At the SevenNet-0 (machine-learned potential) level, mercury zinc telluride (Hg₂ZnTe₃) (space group Immm) shows an E_f of -0.09 eV atom⁻¹.
According to r²SCAN+rVV10, cobalt gallium germanide (Co₂Ga₂Ge) (space group P-3m1) (+2% biaxial strain in the (0001) plane) has a density of electronic states g(E) within roughly 0.2 eV on either side of the Fermi level of 0.685 states/eV per atom.
According to DFT (LDA), PbB2HfO6 (space group R-3) has a conduction-band effective mass of 0.70 m0.
At the RPA@PBEsol level, MoRu (space group R-3m) (remark: doubtful: it includes the strain energy of another functional's geometry) shows an E_f of 0.16 eV atom⁻¹.